## HfZrO4 [#7], substitutional aluminum on the zirconium site neighboring substitutional tungsten on the hafnium site, polar orthorhombic phase, Hf and Zr in alternate (001) planes, charge 0, spin 1/2, about C1 symmetry, nucleus: O with 1 W at 1.97 Å, 1 Hf at 2.19 Å and 1 Zr at 2.26 Å, 1.97 Å from the atom with the most spin
HSE06 results
¹⁷O A-tensor eigenvalue of smallest magnitude: 5.56 MHz
¹⁷O A-tensor eigenvalue of intermediate magnitude: 7.87 MHz
principal component of A(¹⁷O) with the largest absolute value: -10.6 MHz
core correction A_1c to the ¹⁷O Fermi-contact hyperfine coupling: 2.31 MHz

## θ-Al2O3, substitutional gallium on the aluminum site neighboring substitutional silicon on the aluminum site, charge 0, spin 1/2, on the Al site with 4 O at a mean 1.77 Å and the Al site with 4 O at a mean 1.77 Å, about C1 symmetry, nucleus: O with 1 Si at 1.72 Å and 3 Al at 1.99 to 2.13 Å, 1.72 Å from the atom with the most spin
HSE06 results
remark: this charge is never the stable one
¹⁷O A-tensor eigenvalue of smallest magnitude: -76.7 MHz
¹⁷O A-tensor eigenvalue of intermediate magnitude: -77.2 MHz
principal component of A(¹⁷O) with the largest absolute value: -98.6 MHz
core correction A_1c to the ¹⁷O Fermi-contact hyperfine coupling: 4.21 MHz

## B1 MgO, substitutional titanium on the magnesium site neighboring a magnesium monovacancy, charge +1, spin 1/2, about Cs symmetry, nucleus: O with 5 Mg at 2.01 to 2.07 Å, 3.06 Å from the atom with the most spin, mean of 2 alike
HSE06 results
remark: HSE06, which gave the structure, may spread the hole too far
¹⁷O A-tensor eigenvalue of smallest magnitude: 1.97 MHz
¹⁷O A-tensor eigenvalue of intermediate magnitude: 1.99 MHz
principal component of A(¹⁷O) with the largest absolute value: -15.2 MHz
core correction A_1c to the ¹⁷O Fermi-contact hyperfine coupling: 4.66 MHz

## monoclinic HfO2 [#14], substitutional lutetium on the hafnium site neighboring substitutional tin on the hafnium site, charge +1, spin 1, about C1 symmetry, nucleus: O with 3 Hf at 2.03 to 2.16 Å, 2.79 Å from the atom with the most spin
HSE06 results
¹⁷O A-tensor eigenvalue of smallest magnitude: 0.46 MHz
¹⁷O A-tensor eigenvalue of intermediate magnitude: 0.62 MHz
principal component of A(¹⁷O) with the largest absolute value: -12.2 MHz
core correction A_1c to the ¹⁷O Fermi-contact hyperfine coupling: 3.55 MHz

## monoclinic ZrO2 [P21/c], Pd on Zr's site, charge -1, spin 1/2, about C1 symmetry, nucleus: O with 3 Zr at 2.15 to 2.36 Å and 1 Pd at 2.19 Å, 2.19 Å from the atom with the most spin
HSE06 results
¹⁷O A-tensor eigenvalue of smallest magnitude: -9.60 MHz
¹⁷O A-tensor eigenvalue of intermediate magnitude: -9.72 MHz
principal component of A(¹⁷O) with the largest absolute value: -17.8 MHz
core correction A_1c to the ¹⁷O Fermi-contact hyperfine coupling: 1.59 MHz

## anatase TiO2, substitutional nitrogen on the oxygen site neighboring substitutional nitrogen on the oxygen site, charge -1, spin 1/2, about C1 symmetry, nucleus: O with 3 Ti at 1.92 to 2.00 Å, 2.53 Å from the atom with the most spin
HSE06 results
remark: this charge is never the stable one
¹⁷O A-tensor eigenvalue of smallest magnitude: -0.31 MHz
¹⁷O A-tensor eigenvalue of intermediate magnitude: 1.32 MHz
principal component of A(¹⁷O) with the largest absolute value: -6.04 MHz
core correction A_1c to the ¹⁷O Fermi-contact hyperfine coupling: 2.07 MHz

## monoclinic Ga2O3, substitutional beryllium on the gallium site neighboring substitutional indium on the gallium site, charge +1, spin 1, on the Ga site with 4 O at a mean 1.84 Å and the Ga site with 6 O at a mean 2.00 Å, about C1 symmetry, nucleus: O with 3 Ga at 1.87 to 2.00 Å, 4.55 Å from the atom with the most spin
HSE06 results
¹⁷O A-tensor eigenvalue of smallest magnitude: -6.11 MHz
¹⁷O A-tensor eigenvalue of intermediate magnitude: -6.19 MHz
principal component of A(¹⁷O) with the largest absolute value: -64.7 MHz
core correction A_1c to the ¹⁷O Fermi-contact hyperfine coupling: 16.6 MHz

## alpha-quartz SiO2, substitutional carbon on the silicon site neighboring substitutional zirconium on the silicon site, charge -1, spin 1/2, about C1 symmetry, nucleus: O with 1 C at 1.31 Å and 1 Zr at 2.00 Å, 1.31 Å from the atom with the most spin
HSE06 results
remark: a lower, rearranged state exists
¹⁷O A-tensor eigenvalue of smallest magnitude: -53.8 MHz
¹⁷O A-tensor eigenvalue of intermediate magnitude: -54.2 MHz
principal component of A(¹⁷O) with the largest absolute value: -104 MHz
core correction A_1c to the ¹⁷O Fermi-contact hyperfine coupling: 10.8 MHz

## cubic Y2O3, substitutional cobalt on the yttrium site, charge +2, spin 3, on the Y site with 6 O at a mean 2.28 Å, about C1 symmetry, nucleus: O with 4 Y at 2.20 to 2.37 Å, 5.39 Å from the atom with the most spin
HSE06 results
remark: a lower, rearranged state exists
¹⁷O A-tensor eigenvalue of smallest magnitude: -0.17 MHz
¹⁷O A-tensor eigenvalue of intermediate magnitude: -0.33 MHz
principal component of A(¹⁷O) with the largest absolute value: -5.43 MHz
core correction A_1c to the ¹⁷O Fermi-contact hyperfine coupling: 1.49 MHz

## antiferrodistortive SrTiO3, substitutional aluminum on the titanium site neighboring interstitial hydrogen, charge +1, spin 1/2, about C1 symmetry, nucleus: O with 1 H at 1.82 Å, 1 Al at 1.89 Å, 1 Ti at 2.22 Å and 3 Sr at 2.71 to 2.86 Å, 2.37 Å from the atom with the most spin
HSE06 results
remark: some of the distortion may be the host's own
¹⁷O A-tensor eigenvalue of smallest magnitude: 20.6 MHz
¹⁷O A-tensor eigenvalue of intermediate magnitude: 21.6 MHz
principal component of A(¹⁷O) with the largest absolute value: -177 MHz
core correction A_1c to the ¹⁷O Fermi-contact hyperfine coupling: 57.1 MHz

## c-In2O3, substitutional zirconium on the indium site neighboring the oxygen self-interstitial, charge 0, spin 1/2, on the In site with 6 O at a mean 2.19 Å, about C1 symmetry, nucleus: O with 1 Zr at 2.08 Å, 1 O at 2.09 Å and 2 In at 2.09 to 2.19 Å, 2.09 Å from the atom with the most spin
HSE06 results
remark: this charge is never the stable one
¹⁷O A-tensor eigenvalue of smallest magnitude: -12.7 MHz
¹⁷O A-tensor eigenvalue of intermediate magnitude: -13.2 MHz
principal component of A(¹⁷O) with the largest absolute value: -208 MHz
core correction A_1c to the ¹⁷O Fermi-contact hyperfine coupling: 56.7 MHz

## ZrSiO4 [#141], substitutional fluorine on the oxygen site neighboring a silicon monovacancy, charge 0, spin 1/2, about Cs symmetry, nucleus: O with 1 O at 1.31 Å and 2 Zr at 2.17 to 2.84 Å, with the most spin, mean of 2 alike
HSE06 results
¹⁷O A-tensor eigenvalue of smallest magnitude: 40.4 MHz
¹⁷O A-tensor eigenvalue of intermediate magnitude: 47.4 MHz
principal component of A(¹⁷O) with the largest absolute value: -217 MHz
core correction A_1c to the ¹⁷O Fermi-contact hyperfine coupling: 72.9 MHz